Simulation summary

a single Co adatom at an A step (with a square microfacet) of Cu(111) was studied in r²SCAN+rVV10 (remark: this method missed its lab check on barriers), where its hopping activation energy on the upper side of the step, on the terrace equals 0.041 eV, its ledge diffusion barrier, hopping at the foot of the step equals 0.335 eV, its E_a for step descent by hopping (initial state at the upper step edge) equals 0.692 eV, its saddle-point energy for hopping down the step relative to the terrace-diffusion saddle point equals 0.649 eV, its step-down diffusion barrier via atomic exchange, relative to the upper-edge site equals 0.372 eV and its ES barrier for descent by exchange, E_saddle(step) − E_saddle(terrace) equals 0.329 eV. Within RPBE, a single Ru adatom at an A step (with a square microfacet), with Ta in every third site of its edge, of Ru(0001) (remark: the same calculation in r2SCAN+rVV10 missed its lab check on barriers; the added element's arrangement is assumed) is found to have a hopping activation energy on the upper side of the step, on the terrace of 0.651 eV, a ledge diffusion barrier, hopping at the foot of the step of 1.065 eV, an E_a for step descent by hopping (initial state at the upper step edge) of 0.949 eV, a saddle-point energy for hopping down the step relative to the terrace-diffusion saddle point of 0.149 eV, a step-down diffusion barrier via atomic exchange, relative to the upper-edge site of 0.558 eV and an ES barrier for descent by exchange, E_saddle(step) − E_saddle(terrace) of -0.241 eV. a single Au adatom at an A step (with a square microfacet) of Ni(111) was studied in r²SCAN+rVV10 (remark: this method missed its lab check on barriers), where its hopping activation energy on the upper side of the step, on the terrace equals 0.096 eV, its ledge diffusion barrier, hopping at the foot of the step equals 0.338 eV, its E_a for step descent by hopping (initial state at the upper step edge) equals 0.443 eV, its saddle-point energy for hopping down the step relative to the terrace-diffusion saddle point equals 0.339 eV, its step-down diffusion barrier via atomic exchange, relative to the upper-edge site equals 0.550 eV and its ES barrier for descent by exchange, E_saddle(step) − E_saddle(terrace) equals 0.447 eV. Within RPBE, a single W adatom at a close-packed step of Ag(100) (remark: the same calculation in r2SCAN+rVV10 missed its lab check on barriers; the adatom is metastable, as it's lower once it enters or rearranges the surface) is found to have a hopping activation energy on the upper side of the step, on the terrace of 0.321 eV, a ledge diffusion barrier, hopping at the foot of the step of 0.383 eV, an E_a for step descent by hopping (initial state at the upper step edge) of 0.762 eV, a saddle-point energy for hopping down the step relative to the terrace-diffusion saddle point of 0.482 eV, a step-down diffusion barrier via atomic exchange, relative to the upper-edge site of 0.237 eV and an ES barrier for descent by exchange, E_saddle(step) − E_saddle(terrace) of -0.043 eV. Within r²SCAN+rVV10, a lone Re adatom at an A-type step edge on the Re(0001) surface (remark: this method missed its lab check on barriers) is found to have a hopping activation energy on the upper side of the step, on the terrace of 0.630 eV, a ledge diffusion barrier, hopping at the foot of the step of 1.077 eV, an E_a for step descent by hopping (initial state at the upper step edge) of 1.439 eV, a saddle-point energy for hopping down the step relative to the terrace-diffusion saddle point of 0.764 eV, a step-down diffusion barrier via atomic exchange, relative to the upper-edge site of 0.774 eV and an ES barrier for descent by exchange, E_saddle(step) − E_saddle(terrace) of 0.099 eV. a single Ag adatom at an A step (with a square microfacet) of Co(0001) was studied in r²SCAN+rVV10 (remark: this method missed its lab check on barriers), where its hopping activation energy on the upper side of the step, on the terrace equals 0.050 eV, its ledge diffusion barrier, hopping at the foot of the step equals 0.153 eV, its E_a for step descent by hopping (initial state at the upper step edge) equals 0.570 eV, its saddle-point energy for hopping down the step relative to the terrace-diffusion saddle point equals 0.534 eV, its step-down diffusion barrier via atomic exchange, relative to the upper-edge site equals 0.522 eV and its ES barrier for descent by exchange, E_saddle(step) − E_saddle(terrace) equals 0.486 eV. Within r²SCAN+rVV10, Rh/Rh(111), single adatom at an A-type step with alternating Rh and Zn edge atoms (remark: this method missed its lab check on barriers; the slab's magnetism may be an artefact; the added element's arrangement is assumed) is found to have a hopping activation energy on the upper side of the step, on the terrace of 0.147 eV, a ledge diffusion barrier, hopping at the foot of the step of 0.805 eV, an E_a for step descent by hopping (initial state at the upper step edge) of 0.899 eV, a saddle-point energy for hopping down the step relative to the terrace-diffusion saddle point of 0.766 eV, a step-down diffusion barrier via atomic exchange, relative to the upper-edge site of 0.180 eV and an ES barrier for descent by exchange, E_saddle(step) − E_saddle(terrace) of 0.047 eV. a lone aluminum adatom at a B step on Al(111) whose edge has antimony in every second site was studied in r²SCAN+rVV10 (remark: this method missed its lab check on barriers; the added element's arrangement is assumed), where its hopping activation energy on the upper side of the step, on the terrace equals 0.079 eV. Ir/Ir(111), single adatom at an A-type step with alternating Ir and Sb edge atoms was studied in RPBE (remark: the same calculation in r2SCAN+rVV10 missed its lab check on barriers; the adatom is metastable, as it's lower once it enters or rearranges the surface; it may sink or react before it hops; the added element's arrangement is assumed), where its hopping activation energy on the upper side of the step, on the terrace equals 0.302 eV, its ledge diffusion barrier, hopping at the foot of the step equals 0.810 eV, its E_a for step descent by hopping (initial state at the upper step edge) equals 0.788 eV, its saddle-point energy for hopping down the step relative to the terrace-diffusion saddle point equals 0.410 eV, its step-down diffusion barrier via atomic exchange, relative to the upper-edge site equals 0.166 eV and its ES barrier for descent by exchange, E_saddle(step) − E_saddle(terrace) equals -0.212 eV. Within r²SCAN+rVV10, a single Ir adatom at a densely packed step edge of W(110) (remark: this method missed its lab check on barriers; the slab's magnetism may be an artefact) is found to have a hopping activation energy on the upper side of the step, on the terrace of 1.004 eV, a ledge diffusion barrier, hopping at the foot of the step of 0.747 eV, an E_a for step descent by hopping (initial state at the upper step edge) of 1.280 eV and a saddle-point energy for hopping down the step relative to the terrace-diffusion saddle point of 0.541 eV. Within GGA-PBEsol, a single Ru adatom at a densely packed step edge of Mo(110) (remark: the same calculation in r2SCAN+rVV10 missed its lab check on barriers) is found to have a hopping activation energy on the upper side of the step, on the terrace of 0.801 eV, a ledge diffusion barrier, hopping at the foot of the step of 0.636 eV, an E_a for step descent by hopping (initial state at the upper step edge) of 1.426 eV, a saddle-point energy for hopping down the step relative to the terrace-diffusion saddle point of 0.970 eV, a step-down diffusion barrier via atomic exchange, relative to the upper-edge site of 0.955 eV and an ES barrier for descent by exchange, E_saddle(step) − E_saddle(terrace) of 0.499 eV. a single Pd adatom at an A step (with a square microfacet) of Pd(111) was studied in GGA-PBEsol (remark: the same calculation in r2SCAN+rVV10 missed its lab check on barriers), where its hopping activation energy on the upper side of the step, on the terrace equals 0.130 eV, its ledge diffusion barrier, hopping at the foot of the step equals 0.520 eV, its E_a for step descent by hopping (initial state at the upper step edge) equals 0.670 eV, its saddle-point energy for hopping down the step relative to the terrace-diffusion saddle point equals 0.495 eV, its step-down diffusion barrier via atomic exchange, relative to the upper-edge site equals 0.467 eV and its ES barrier for descent by exchange, E_saddle(step) − E_saddle(terrace) equals 0.291 eV.